Calculated properties

Task: estimate the ωB97M-V/SMD//B3LYP-D4 result for the second saddle point for aqueous scission of the Si-N bond in Si(NH2)F2-NHSiH3 by HF in the presence of HCl (silicon nitride cluster model) (3 further explicit waters, etchant at 1 mol/L, its parts already together, associative path; at this point: 2 H transfers).
Answer: Wiberg bond order (WBO) of the silicon–nitrogen bond to the leaving group 0.66, IAO partial charge of the central Si 1.99 e and IAO atomic charge on the departing N atom -1.10 e

Q: What does ωB97M-V/SMD//B3LYP-D4 give for the second intermediate that forms as the OH⁻ ion splits the Si–N bond of an aqueous Si(OH)3-NHSiH3 cluster used to model Si3N4 (1 further explicit water, etchant at 1 mol/L, associative path; at this point: adduct)?
A: The Wiberg bond order (WBO) of the silicon–nitrogen bond to the leaving group is 0.33, the IAO partial charge of the central Si is 1.85 e and the IAO atomic charge on the departing N atom is -0.94 e.

Task: estimate the ωB97M-V/SMD//B3LYP-D4 result for the second transition state in the aqueous cleavage of the Si-N bond of SiF2-NH in the ring SiF2NH(SiH2NH) (a cluster model of silicon nitride) by H3PO4 (3 further explicit waters, etchant at 1 mol/L, associative path; at this point: 2 H transfers).
Answer: Wiberg bond order (WBO) of the silicon–nitrogen bond to the leaving group 0.63, IAO partial charge of the central Si 1.91 e and IAO atomic charge on the departing N atom -1.10 e

Task: estimate the ωB97M-V/SMD//B3LYP-D4 result for the first transition state for Si-N bond cleavage by H3PO4 with H3O⁺ in the SiCN cluster model Si(CH3)(NH2)2-NHSiH3 in water (3 further explicit waters, etchant at 1 mol/L, its parts already together, associative path; at this point: Si-O forms).
Answer: Wiberg bond order (WBO) of the silicon–nitrogen bond to the leaving group 0.91, IAO partial charge of the central Si 1.70 e, IAO atomic charge on the departing N atom -1.15 e and Wiberg bond index (WBI) for the incipient Si–O bond 0.17